{"compound": "ScAlTe3", "space_group": "Ama2", "method": "r2SCAN+rVV10", "remark": "has imaginary modes", "most imaginary phonon frequency [cm^-1]": -10, "highest lattice vibrational frequency [cm^-1]": 361, "highest longitudinal-optic mode frequency at the Brillouin zone centre [cm^-1]": 361}
{"compound": "SrCuCoF6", "space_group": "C2", "method": "r2SCAN+U", "remark": "has imaginary modes", "most imaginary phonon frequency [cm^-1]": -26, "highest lattice vibrational frequency [cm^-1]": 514, "highest longitudinal-optic mode frequency at the Brillouin zone centre [cm^-1]": 514}